Computed values

compound, symmetry, case, experimental value, method, remark, result
Hg₂MgTe₃, Cmc2₁, -, -, TM, -, hole mass (harmonic mean over directions) 0.191 m_e
Ti₂LaSi₂N, I4/mmm, -, -, PBEsol, -, energy of formation -0.69 eV per atom
Nb6PtGa, Pm-3, -, -, PBEsol, -, density of states within about 0.2 eV of the Fermi level 1.483 states/eV per atom
TaS₂F, Imma, -, -, mBEEF, -, volume 23.0 Å³ per atom
TeOBr₂, Pca2₁, -, -, r²SCAN+D3(BJ), doubtful: it relaxed to a cell whose proportions differ from the given one's by over 8%, volume 26.1 Å³ per atom
SnRb₂Br₆, I4/m, -, -, PBEsol, -, energy of formation -1.36 eV per atom
LaNi3Cu2, P6/mmm, +2.4% biaxial strain in the (0001) plane, "unstrained LaNi3Cu2 (Haucke compound, P6/mmm): band gap = 0 eV (a metal, no gap)", optB88-vdW, -, calculated band gap 0.00 eV
ottemannite (Sn₂S₃), Pnma, +1% uniaxial strain along [010], -, HSE06, without LO-TO splitting, top optical phonon 326 cm⁻¹
LiGaS2, I-42d, -, -, HSE06+BSE, -, refractive index at 589 nm with excitons 2.419
Pb₂GeSi, I2₁2₁2₁, -, -, HISS, -, calculated band gap 0.00 eV
Ga2S3, Fddd, -, Ga2S3 (Cc): band gap = 3.2 eV, r2SCAN, -, calculated smallest direct gap 1.133 eV
Ni₉Mo₂Ti, Fmmm, -, -, r²SCAN+rVV10, -, density of states within about 0.4 eV of the Fermi level 0.642 states/eV per atom